DFT results

Q: What does HSE06-D3(BJ)//r2SCAN+rVV10 give for the reaction ZnBr* + F* + HBr(g) → ZnBr2* + HF(g) at a top Zn atom (originally bonded to 4 F and 1 O) on fluorine-passivated wurtzite ZnO(10-10) with 11.9 fluorine atoms per nm² (in-plane supercell area: 1.34 nm2) (remark: not checked against measurements; a state may be metastable; the surface is metastable, as it has a lower form)?
A: The ΔE of ligand uptake is -0.70 eV.

Task: estimate the RPBE//r2SCAN+rVV10 result for the reaction Al* + F* + HBr(g) → AlBr* + HF(g) at a top Al atom (originally bonded to 5 F) on 5-fold site of α-AlF3(01-12) (in-plane supercell area: 1.92 nm2) (remark: not checked against measurements; a state may be metastable).
Answer: ΔE of ligand uptake 1.24 eV

Task: estimate the ωB97M-V//r2SCAN+rVV10 result for the reaction Al* + F* + Sn(acac)2(g) → Al(acac)* + SnF(acac)(g) at a top Al atom (originally bonded to 2 O and 2 F) on amorphous Al2O3 with 7.2×10¹⁴ F atoms/cm² (in-plane supercell area: 1.11 nm2) (remark: not checked against measurements; one patch of a glass that a learned potential made; the surface is metastable, as it has a lower form).
Answer: ΔE of ligand uptake -0.99 eV

Q: What does r2SCAN+rVV10 give for the reaction Hf* + CH3OH(g) → Hf(OCH3)* + H* (on O) at a top Hf atom (originally bonded to 5 O) on clean amorphous HfO2 surface (in-plane supercell area: 1.19 nm2) (remark: not checked against measurements; one patch of a glass that a learned potential made)?
A: The ΔE of ligand uptake is -2.43 eV.

Task: estimate the r2SCAN+rVV10 result for the reaction Sn* + pyridine(g) → Sn(py)* (py = pyridine) at a top Sn atom (originally bonded to 6 F) on SnF4(001) (1.65 nm² cell) (remark: not checked against measurements).
Answer: ΔE of ligand uptake -1.90 eV

Q: What does RPBE//r2SCAN+rVV10 give for the reaction Zr* + F* + Hacac(g) → Zr(acac)* + HF(g) at a top Zr atom (originally bonded to 6 F) on non-crystalline ZrF4 (in-plane supercell area: 1.39 nm2) (remark: not checked against measurements; one site of one small amorphous model)?
A: The ΔE of ligand uptake is 0.31 eV.

Q: What does HSE06-D3(BJ)//r2SCAN+rVV10 give for the reaction Hf(HCOO)3* + F* + HCOOH(g) → Hf(HCOO)4* + HF(g) at a top Hf atom (originally bonded to 6 F) on HfF4 (100) surface (in-plane supercell area: 1.52 nm2) (remark: not checked against measurements; a state may be metastable)?
A: The ΔE of ligand uptake is 0.79 eV.

Q: What does RPBE//r2SCAN+rVV10 give for the reaction Zr(acac)* + F* + Hacac(g) → Zr(acac)2* + HF(g) at a top Zr atom (originally bonded to already come out onto the surface, 6.4 Å from its site, and has 6 F) on fluorinated m-ZrO2(-111) with 18.0 F/nm² (rebuilt surface structure, A_cell = 1.33 nm²) (remark: not checked against measurements; crowded by its periodic images; includes a rearrangement of the surface; the surface has many rebuilt forms, and lower ones may exist; the surface is metastable, as it has a lower form)?
A: The ΔE of ligand uptake is 0.15 eV.

Task: estimate the rev-vdW-DF2//r2SCAN+rVV10 result for the reaction Ga(CH3COO)* + F* + CH3COOH(g) → Ga(CH3COO)2* + HF(g) at a top Ga atom (originally bonded to 3 F and 2 O) on fluorinated β-Ga2O3(010), with 11.6 F per nm² (1.37 nm² cell) (remark: not checked against measurements; a state may be metastable; the surface is metastable, as it has a lower form).
Answer: ΔE of ligand uptake -0.56 eV

Q: What does r2SCAN+rVV10 give for the reaction Cu* + pyridine(g) → Cu(py)* (py = pyridine) at a top Cu atom (originally bonded to 3 I) on CuI(110) (1.52 nm² cell) (remark: not checked against measurements; includes a rearrangement of the surface)?
A: The ΔE of ligand uptake is -1.07 eV.

Task: estimate the ωB97M-V//r2SCAN+rVV10 result for the reaction Sc* + F* + Ga(NMe2)3(g) → Sc(NMe2)* + GaF(NMe2)2(g) at a top Sc atom (originally bonded to 5 F) on (100) ScF3 at the fivefold site (in-plane supercell area: 1.62 nm2) (remark: not checked against measurements; a state may be metastable).
Answer: ΔE of ligand uptake 0.35 eV

Task: estimate the r2SCAN+rVV10 result for the reaction InCl* + F* + HCl(g) → InCl2* + HF(g) at a top In atom (originally bonded to 3 O and 3 F) on fluorinated In2O3(111) surface of the bixbyite phase at a F coverage of 3.4 nm⁻² (in-plane supercell area: 1.78 nm2) (remark: not checked against measurements; a state may be metastable).
Answer: ΔE of ligand uptake -0.31 eV